DFT results

## orthorhombic MnO5S (Pnma)
r²SCAN+U results
shortest S–O distance: 1.47 Å
shortest Mn–O distance: 1.77 Å